DFT results

When PdNi2AgSn2 (Cmmm) (+2.4% biaxial strain in the (100) plane) is calculated with BEEF-vdW (remark: without LO-TO splitting), the ω_max(Γ) is 209 cm-1.
We ran OFR2 on TiRu2 (Cmcm) and found that its calculated electronic band gap is 0.00 eV.
When monoclinic BiSbSe₂Te (P2₁/m) (at 1 GPa) is calculated with rVV10, the lowest zone-center optical phonon frequency (negative if imaginary) is 37.74 cm-1.
We ran PBEsol on orthorhombic GeSiO₄ (Cmmm) (+4.5% shear strain between [001] and [100]) and found that its lowest zone-center optical phonon frequency (negative if imaginary) is 178.8 cm-1, its directionally averaged lattice thermal conductivity κ_L at 300 K is 46.91 W/mK and its average κ_L at 300 K (isotopically pure) is 49.11 W/mK.